Cu3Fe2O8 (space group R3m)
functional: DFT (r2SCAN)
density: 5.24 g/cm^3
energy relative to competing phases: 87 meV/atom
cohesive energy: 4.29 eV/atom
N(EF): 0.06 per eV per atom

T2-phase Ta₅GeB₂
functional: DFT (PBE)
density: 14.44 g/cm^3
energy relative to competing phases: -43 meV/atom
cohesive energy: 7.71 eV/atom
N(EF): 0.34 per eV per atom

orthorhombic EuLiCl₃ (space group Cmcm)
functional: r2SCAN+rVV10
density: 4.09 g/cm^3
energy relative to competing phases: 9 meV/atom
cohesive energy: 4.13 eV/atom

L12 Ga₃Lu
functional: DFT (r2SCAN)
density: 8.84 g/cm^3
energy relative to competing phases: -25 meV/atom
cohesive energy: 3.71 eV/atom
N(EF): 0.41 per eV per atom

trigonal GdCs₃Cl₆ (space group P-31c)
functional: DFT (PBE)
density: 2.82 g/cm^3
energy relative to competing phases: 9 meV/atom
cohesive energy: 3.65 eV/atom
observed: GdCs3Cl6 (phase not stated): density = 3.56 g/cm³

rhombohedral Al₃ScO₆ (space group R3)
functional: DFT (r2SCAN)
density: 4.00 g/cm^3
energy relative to competing phases: 56 meV/atom
cohesive energy: 6.57 eV/atom

KFeCoP2 (space group I-4m2)
functional: DFT (r2SCAN)
density: 3.99 g/cm^3
energy relative to competing phases: 1 meV/atom
cohesive energy: 3.94 eV/atom
N(EF): 0.22 per eV per atom

triclinic NiLiO₂ (space group P-1)
functional: DFT (r2SCAN)
density: 4.98 g/cm^3
energy relative to competing phases: 43 meV/atom
cohesive energy: 4.49 eV/atom
observed: NiLiO2 (R-3m): density = 4.8 g/cm³